DFT results

Crystal & Case & Method & Remark & Result \\
\hline
indium zinc oxide (amorphous, 5 In per 1 Zn) & In atom (with a share of the trapped electrons; neighbours O at 2.05, 2.19 and 2.34 Å; nearest metal In at 2.97 Å; 2.4 Å from the defect) at interstitial H (charge -1; as a hydroxyl; nearest metals Zn at 2.2 Å, In at 2.4 Å, In at 2.5 Å, In at 2.7 Å and In at 3.1 Å) & DFT-r2SCAN & such values missed their lab check, which had only other elements; a learned potential made the glass; the structure isn't a minimum in HSE06; it may ionize in a larger cell; metals trap two of the electrons, and in HSE06 such forms are almost never as stable as charge +1; includes a lasting rearrangement of the glass & ¹¹⁵In quadrupole coupling C_Q (eQV_zz/h) -402 MHz; quadrupolar asymmetry parameter ηQ 0.49 \\
amorphous mixed oxide of indium, gallium and zinc in the atomic proportions 5:1:6 & In atom (bonded to 6 O; 3.82 Å from the defect) at an O vacancy holding two H (charge +2; as one H on metal and a hydroxyl; the missing O was bonded to 1 In and 2 Zn; nearest metals Zn at 1.9 Å, Zn at 2.0 Å, In at 2.2 Å, Zn at 2.7 Å and Zn at 3.1 Å) & LAK on r2SCAN geometries & such values missed their lab check, which had only other elements; a learned potential made the glass & ¹¹⁵In quadrupole coupling C_Q (eQV_zz/h) 106 MHz \\
indium gallium oxide (amorphous, 2 In per 1 Ga) & In atom (bonded to 5 O at 2.08 to 2.29 Å), undefected host, quenched structure no. 7 & r2SCAN with semicore states & such values missed their lab check, which had only other elements; a learned potential made the glass & ¹¹⁵In quadrupole coupling C_Q (eQV_zz/h) 280 MHz \\
amorphous mixed oxide of indium, gallium and zinc in the atomic proportions 2:1:3 & In atom (bonded to 5 O at 2.11 to 2.25 Å), undefected host, quenched structure no. 4 & r2SCAN with semicore states & such values missed their lab check, which had only other elements; a learned potential made the glass & ¹¹⁵In quadrupole coupling C_Q (eQV_zz/h) 240 MHz \\
indium zinc oxide (amorphous, 2 In per 1 Zn) & In atom (bonded to 6 O at 2.08 to 2.41 Å), undefected host, quenched structure no. 4 & r2SCAN with semicore states & such values missed their lab check, which had only other elements; a learned potential made the glass & ¹¹⁵In quadrupole coupling C_Q (eQV_zz/h) 267 MHz \\
amorphous mixed oxide of indium, gallium and zinc in the atomic proportions 4:1:1 & In atom (bonded to 5 O; 3.50 Å from the defect) at an O vacancy with one H 3.6 Å away (charge -1; as H on metal; the missing O was bonded to 2 In, 1 Ga and 1 Zn; the metals nearest to the vacant site are Zn at 1.8 Å, In at 1.8 Å, Zn at 2.5 Å, In at 2.7 Å and In at 3.5 Å) & DFT-r2SCAN & such values missed their lab check, which had only other elements; a learned potential made the glass; it may ionize in a larger cell; metals trap two of the electrons, and in HSE06 such forms are almost never as stable as charge +1 & ¹¹⁵In quadrupole coupling C_Q (eQV_zz/h) -239 MHz; quadrupolar asymmetry parameter ηQ 0.82 \\
low-density a-InGaZnO₄ (ρ = 5.24 g/cm³) & In atom (bonded to 5 O; 3.14 Å from the defect) at an O vacancy with one H 2.1 Å away (charge -1; as H on metal; the missing O was bonded to 2 Ga and 1 Zn; the metals nearest to the vacant site are Ga at 1.4 Å, Ga at 1.4 Å, Zn at 1.9 Å, Ga at 3.8 Å and In at 3.8 Å) & HSE06 on r2SCAN geometries & such values missed their lab check, which had only other elements; a learned potential made the glass; metals trap two of the electrons, and in HSE06 such forms are almost never as stable as charge +1 & ¹¹⁵In quadrupole coupling C_Q (eQV_zz/h) 179 MHz \\
amorphous mixed oxide of indium, gallium and zinc in the atomic proportions 3:1:1 & In atom (neighbours O at 2.06, 2.10, 2.14, 2.24 and 2.27 Å; nearest metal Zn at 3.22 Å; 2.65 Å from the defect) at interstitial H (charge +1; as a hydroxyl; nearest metals In at 2.5 Å, Ga at 2.6 Å, In at 2.7 Å, In at 2.7 Å and In at 2.7 Å) & DFT-r2SCAN & such values missed their lab check, which had only other elements; a learned potential made the glass & ¹¹⁵In quadrupole coupling C_Q (eQV_zz/h) -196 MHz; quadrupolar asymmetry parameter ηQ 0.21 \\